DFT results

Within optB88-vdW//rev-vdW-DF2, the reaction MoO2Br2* → MoO2Br* + Br* on Mo(110) precovered with 14.3 Zn per nm² (1.12 nm² cell) (remark: the same calculation in rev-vdW-DF2 missed its lab check on clean surfaces' barriers; the barrier may be far too high, as the path may not begin at the reactant's lowest pose; DFT didn't follow the whole path; it binds differently on the clean surface) is found to have an energy of the transition state less that on the clean surface, both relative to the gas of 4.16 eV. Within PBEsol, the fcc Rh Σ33(714)/[11-2] symmetric tilt boundary (remark: the same calculation in r2SCAN missed its lab check) is found to have a grain boundary energy of 1.743 J/m². Within r2SCAN + SOC + Boltzmann transport, Li2PdIn in F-43m (remark: the same calculation in r2SCAN missed its lab check) is found to have an electron mean free path at 295 K, as ρλ over the phonon-limited resistivity of 10.8 nm and a current-weighted electron mean free path at 295 K of 11.4 nm. Within rev-vdW-DF2, the reaction Co(CH2CHCH2)* + H* → Co* + CH3CHCH2* on Co/Si-terminated CoSi(100) (remark: the saddle is only one stage's, and another may be higher; DFT didn't follow the whole path; the saddle is mainly another motion than the bond's breaking) is found to have a Co-C distance in the transition state (breaking bond) of 2.18 Å, a C-H distance in the transition state (forming bond) of 1.15 Å, a magnitude of the transition state's imaginary frequency (rigid slab) of 70 cm-1, a net Bader charge on the adsorbate in the transition state of -0.03 e and a zero-point correction to the forward barrier of 0.10 eV. the gas-phase dissociative electron attachment e⁻ + Se(NEtMe)(OH) → Se(NEtMe) + OH⁻ was studied in ωB97M-V//ωB97X-D3(BJ) (remark: not checked against measurements), where its thermochemical threshold energy at 0 K equals 0.87 eV. Within HSE06 on r2SCAN geometries, an O vacancy (charge +1; the missing O was bonded to 4 In; nearest metals In at 2.0 Å, In at 2.3 Å, In at 2.4 Å, In at 2.8 Å and In at 4.0 Å) in amorphous In2O3 (remark: not checked against measurements; a learned potential made the glass; it may ionize in a larger cell; this form is never the stable one in HSE06) is found to have a standard deviation of the whole ESR pattern from In, Ga and H hyperfine splittings of 370.7 mT, a standard deviation of the whole ESR pattern from In, Ga and H hyperfine splittings (without the nucleus that adds most) of 40.0 mT and a participation ratio of the spin (as a share of a cell of about 180 atoms) of 0.041. gaseous TiCl4 (partial pressure 10 Pa in 100 Pa of N2) was studied in unimolecular rate theory on r2SCAN-D4//PBE0-D3(BJ) (remark: the same calculation in ωB97M-V missed its lab check on main-group rates), where its log10 of an upper bound on the total one-step unimolecular decomposition rate in s⁻¹ (100 °C) equals -39.2, its log10 of an upper bound on the total one-step unimolecular decomposition rate in s⁻¹ (200 °C) equals -27.6, its log10 of an upper bound on the total one-step unimolecular decomposition rate in s⁻¹ (300 °C) equals -20.2 and its log10 of an upper bound on the total one-step unimolecular decomposition rate in s⁻¹ (400 °C) equals -15.1. the elementary step CCOH* + * → CCO* + H* on Ru(0001) was studied in r2SCAN+rVV10//rev-vdW-DF2 (remark: the same calculation in rev-vdW-DF2 missed its lab check), where its activation barrier from the adsorbed reactant equals 1.14 eV. Within r2SCAN, Pu2C3-type yttrium sesquicarbide (r2SCAN-relaxed structure) is found to have a ballistic conductance per area (across the (001) plane) of 0.133 ×10¹⁵ S/m², a ballistic conductance per area (across the (110) plane) of 0.136 ×10¹⁵ S/m² and a ballistic conductance per area (across the (111) plane) of 0.138 ×10¹⁵ S/m². the isolated neutral Cu–Y diatomic system (lowest-energy state found, with respect to the isolated atoms) was studied in scalar-relativistic ωB97M-V (remark: not checked against measurements), where its interaction energy (2 Å apart) equals 0.314 eV and its interaction energy (2.2 Å apart) equals -0.985 eV. O vacancy near the amorphous Al2O3/amorphous In3GaZn2O8 interface (1.3 Å into the amorphous In3GaZn2O8 from interface 1, total charge 0, reaction: the O vacancy + H2 → 2 H on its cations) was studied in RPBE + transition-state theory with a kT/h prefactor (remark: one path at one site in one model; not checked against measurements), where its log10 of the zero-point-corrected forward rate per second (at 125 °C) equals 5.1, its log10 of the zero-point-corrected forward rate per second (at 400 °C) equals 8.5, its log10 of the zero-point-corrected reverse rate per second (at 125 °C) equals 0.5 and its log10 of the zero-point-corrected reverse rate per second (at 400 °C) equals 5.8. oxygen interstitial (O_i) in a-In-Ga-Zn-O with In:Ga:Zn = 1:3:2 (peroxide configuration when the defect charge is 0, one O coordinated by Ga (1.87 Å) and two Zn (2.06, 2.44 Å), the other by two Zn (1.94, 1.99 Å), Fermi energy at the conduction band edge, relative to ½O2) was studied in HSE06 (remark: a learned potential made the glass; not checked against measurements, and a related check on crystals missed; a single hole may be bound too weakly; one site in one model), where its formation energy (charge -1) equals 0.66 eV. the gas-phase reaction dmbd → CH3C(CH2)C(CH2)CH2 + H (dmbd: 2,3-dimethylbutadiene) was studied in rev-vdW-DF2//PBE0-D3(BJ) (remark: not checked against measurements), where its reaction enthalpy at 298 K equals 373.2 kJ/mol. Within r2SCAN+rVV10//rev-vdW-DF2, hydrogen loss from adsorbed CH2N (CH2N* → HCN* + H*) on the Mo/Si-terminated (110) slab of tetragonal MoSi2 (remark: not checked against measurements) is found to have a reaction energy (each species adsorbed separately) of 0.33 eV. Within r2SCAN+rVV10, a short-circuited Mo(110)/Hf0.5Zr0.5O2(001)/Mo(110) capacitor with a polar Pca2_1 film (8 cation planes thick, ordered alloy, bcc Mo strained to fit the film, abrupt single-domain model, polarization counted from cubic fluorite, polarized from bottom to top, with one O vacancy between cation planes 4 and 5 from the bottom, on a site that is fourfold in the bulk, one per 79 Å², neutral cell, planes counted from the interface that the polarization points away from) (remark: not checked against measurements) is found to have a mean cation Bader charge in cation plane 7 of 2.66 e and a mean cation Bader charge in cation plane 8 of 2.27 e. the gas-phase reaction HfCpCl3 + Si(OOH)(OSiH3)3 → Hf(OOSi(OSiH3)3)Cl3 + CpH (second reactant: a molecular model of a hydroperoxide; surface modeled: silica) was studied in r2SCAN-D4//ωB97X-D3(BJ) (remark: not checked against measurements; the new group bends back onto the metal, which a surface may not allow), where its reaction enthalpy at 298 K equals -18.4 kJ/mol. Within r2SCAN, an O atom (bonded to 2 In and 2 Zn; 2.88 Å from the defect) at an O vacancy holding two H (charge 0; as two H on metals; the missing O was bonded to 1 In and 3 Zn; nearest metals Zn at 1.9 Å, In at 2.0 Å, Zn at 2.1 Å, Zn at 2.9 Å and Zn at 3.1 Å) in low-density a-InGaZnO4 (ρ = 4.75 g/cm³) (remark: such values missed their lab check; a learned potential made the glass) is found to have a quadrupole coupling C_Q of ¹⁷O of -3.06 MHz and a field-gradient asymmetry η of 0.72. Within rev-vdW-DF2, an adatom of H on free-standing monolayer PdS2 (pentagonal) (remark: not checked against measurements) is found to have a binding energy of the free neutral atom to the sheet (positive if bound) of 1.48 eV. Within r2SCAN with HSE06 band edges, a N_i center in α-aluminum fluoride in R-3c (remark: a lower state may be missing; such peaks were too low in GaN) is found to have an emission peak if radiative (hole capture at charge -1) of 5.38 eV. Within CCSD(T)//ωB97X-D3(BJ), the gas-phase dissociative electron attachment e⁻ + MgCl(NHMe) → Mg(NHMe) + Cl⁻ (remark: not checked against measurements) is found to have a thermochemical threshold energy at 0 K of 1.33 eV. initially clean Ge(100)-p(2×2) with buckled dimers after adsorption of 4.7 Cl atoms per nm² (1.28 nm² surface cell) was studied in HSE06//r2SCAN+rVV10 (remark: r2SCAN+rVV10 missed its lab check on level shifts), where its highest occupied level of the slab's upper half (relative to vacuum) equals -6.41 eV and its lowest unoccupied level of the slab's upper half (relative to vacuum) equals -5.19 eV. the dissociation step *AlH(CH3)2Cl → *AlH(CH3)Cl + *CH3 on the (110) facet of NiAl terminated by both Al and Ni was studied in harmonic transition-state theory on RPBE//rev-vdW-DF2 (remark: an earlier saddle may be higher), where its log10 of the forward rate constant in s⁻¹ (200 °C) equals 3.9, its log10 of the forward rate constant in s⁻¹ (300 °C) equals 5.2, its log10 of the forward rate constant in s⁻¹ (400 °C) equals 6.1 and its log10 of the backward rate constant in s⁻¹ (300 °C, per site at unit coverages) equals 4.0. Within DD-PBE0, an interstitial O2 molecule in amorphous In-Ga-Zn oxide (In:Ga:Zn = 3:1:1) (at a site beside a void where it rests at charge 0 as a triplet O2 molecule, with O bonded to no metal, and O bonded to no metal, Fermi level at the conduction band minimum, against O2 gas) (remark: a learned potential made the glass; not checked against measurements, and a related check on crystals missed; without dispersion; one site in one model) is found to have a formation energy (charge 0) of 1.21 eV. Within r2SCAN, an O atom (bonded to 4 In; 3.20 Å from the defect) at an O vacancy (charge 0; the missing O was bonded to 3 In and 1 Ga; nearest metals In at 1.9 Å, In at 2.2 Å, In at 2.5 Å, Ga at 3.1 Å and Ga at 3.5 Å) in amorphous In-Ga-O with In:Ga = 3:1 (remark: such values missed their lab check; a learned potential made the glass; it may ionize in a larger cell; includes a lasting rearrangement of the glass) is found to have a quadrupole coupling C_Q of ¹⁷O of -2.81 MHz and a field-gradient asymmetry η of 0.27.